First-principles data

Calculations on CuSn2Sb3 (R3m, #160) (element: Sn) with r2SCAN+rVV10, calibrated yield a ¹¹⁹Sn Mössbauer isomer shift of 2.49 mm/s.